compound, system, method, remark, result
α-cristobalite SiO2(101) with 4.9 single Si-OH groups per nm², "reaction O-SiH2(NEt2)* + NH3 → O-SiH2(NH2)* + HNEt2 (co-reactant's ligand exchange; following O-H* + SiH2(NEt2)2 → O-SiH2(NEt2)* + HNEt2; the grafted Si is bonded to one O of the surface), 1.63 nm² cell", ωB97M-V//r²SCAN+rVV10, r2SCAN+rVV10 missed its lab check on barriers; a higher saddle may lie on the way; the saddle covers only part of the step, "activation barrier (from the adsorbed state) 0.67 eV; transition-state energy (relative to the separated reactants) 0.18 eV; reverse barrier (from the adsorbed products) 0.56 eV; overall barrier (largest rise from any state to a later one, desorption included) 0.67 eV"
otherwise H-covered Si(001)-2×1, "reaction Si3H8(g) → Si2H5* + SiH3* (dissociative adsorption) at neighbouring atoms of two dimers in one row (bare Si and bare Si), 2.36 nm² cell", r²SCAN+rVV10, this method missed its lab check on barriers, activation barrier (from the adsorbed state) 0.28 eV; transition-state energy (relative to the separated reactants) -0.22 eV; reverse barrier 2.61 eV; overall barrier (largest rise from any state to a later one) 0.28 eV